{"compound": "GdCu6O8Cl", "space_group": "No. 225", "method": "r2SCAN meta-GGA", "remark": "the magnetic order is undecided", "net moment [μB/atom]": 0.19}
{"compound": "Li2ReO4", "space_group": "No. 64", "method": "r2SCAN meta-GGA", "volume [Å³/atom]": 10.2}
{"compound": "LiBeH3", "space_group": "No. 148", "method": "a fit to the RPA's screening (on r²SCAN's bands)", "inverse range of the screening [Å⁻¹]": 1.18}
{"compound": "KCoF4", "space_group": "No. 15", "method": "r²SCAN+U", "energy of formation [eV/atom]": -2.52}
{"compound": "MnVWO6", "space_group": "No. 102", "method": "r²SCAN+U", "energy of formation [eV/atom]": -2.27}
{"compound": "V2FeH6", "space_group": "No. 225", "method": "r2SCAN meta-GGA", "density [g/cm³]": 4.69, "energy above competing phases [meV/atom]": 123, "cohesive energy [eV/atom]": 3.18, "states at Fermi level [per eV per atom]": 0.44}
{"compound": "Fe2AuF3", "space_group": "I-4m2", "method": "r²SCAN+U", "net moment [μB/atom]": 0.00}
{"compound": "Ta5S2", "space_group": "No. 139", "system": "treated as non-magnetic", "method": "r²SCAN+rVV10", "density [g/cm³]": 13.54, "cohesive energy [eV/atom]": 7.44, "states at Fermi level [per eV per atom]": 0.40}
{"compound": "Rh3Pd3SbAs2", "space_group": "No. 189", "method": "r2SCAN meta-GGA", "volume [Å³/atom]": 15.8}
{"compound": "RbTaWO6", "space_group": "No. 46", "method": "r2SCAN meta-GGA", "net moment [μB/atom]": 0.00}
{"compound": "ordered Cs0.8K0.2F", "space_group": "No. 166", "method": "HSE06 hybrid DFT", "volume [Å³/atom]": 26.1}
{"compound": "Ba2CrOsO6", "space_group": "P63mc", "method": "PBE+U", "density [g/cm³]": 7.35}
{"compound": "Rb2NiPdF6", "space_group": "No. 225", "method": "DFT (PBE)", "energy of formation [eV/atom]": -2.01}
{"compound": "Ba2NiRhO6", "space_group": "Fm-3m", "method": "DFT (PBE)", "energy of formation [eV/atom]": -1.53}
{"compound": "NaNbB2O6", "space_group": "C2/c", "method": "r2SCAN meta-GGA", "calculated least direct gap [eV]": 3.51}
{"compound": "SrAcCrO4", "space_group": "I4mm", "method": "r²SCAN+U", "density [g/cm³]": 7.37, "energy above competing phases [meV/atom]": -4}